Task: estimate the r²SCAN+rVV10 result for a perovskite BaTiO₃/BaSnO₃ (111) superlattice (2/2 cation-plane stacking, zero stress, R-3m symmetry) (remark: not checked against measurements; its symmetry isn't settled).
Answer: effective coordination number of Ti 6, largest displacement of Ti from its ideal site 0.03 Å, mean bond length of Sn 2.060 Å, shortest bond of Sn 2.048 Å, effective coordination number of Sn 6 and largest displacement of Sn from its ideal site 0.04 Å

Task: estimate the r²SCAN+rVV10 result for rocksalt-structured Al₀.₆₇Sc₀.₃₃N with 8.33% of its cation sites taken by Ca and 8.33% by Ti (cell and ions relaxed to zero stress, single Al₂₄Sc₁₆Ti₄Ca₄N₄₈ SQS cell).
Answer: effective coordination number of Ti 5.7, mean bond length of Ti 2.080 Å, effective coordination number of N 5.4 and mean bond length of N 2.115 Å

Q: What does r²SCAN+rVV10 give for tetragonal (P42/nmc) Hf0.25Zr0.75O2 with Ti on 6.25% of the cation sites (stress-free, one quasi-random Zr23Hf7Ti2O64 cell)?
A: The effective coordination number of Ti is 4.2, the mean bond length of Ti is 1.889 Å, the effective coordination number of Zr is 6.5, the mean bond length of Zr is 2.145 Å, the effective coordination number of Hf is 6.5 and the mean bond length of Hf is 2.135 Å.